First-principles data

Q: What does ωB97X-D3(BJ) give for the formation of Ga(GeH2F)F2 from GaF3 and GeH2 via gas-phase insertion?
A: The Ga–F distance in the product (broken bond) is 3.35 Å, the MBO(Ga···F) for the cleaved bond in the product is 0.03, the length of the newly formed Ga–Ge bond in the product is 2.41 Å, the product Mayer bond order for the newly created Ga–Ge bond is 0.93, the length of the newly formed Ge–F bond in the product is 1.75 Å and the product Mayer bond order for the newly created Ge–F bond is 0.92.

Q: What does ωB97X-D3(BJ) give for the gas-phase formation of GaBrF2 and HF from GaF3 and HBr by protonolysis?
A: The internuclear separation of the reacting Ga–F bond in the first reactant is 1.73 Å, the Ga–F Mayer bond order in the first reactant (reacting bond) is 1.06, the Hirshfeld charge of Ga in the first reactant is 0.83 e, the internuclear distance of the reacting H–Br bond in the second reactant is 1.42 Å and the Mayer bond order (MBO) of the reactive H–Br bond in the second reactant is 0.99.